DFT results

Formula; Symmetry; System; Theory; Average volume per atom [Å³/atom]
TiCo2Ni; P4/mmm; under biaxial strain of +1.6% in the (100) plane; MACE-MPA-0 (machine-learned potential); 11.9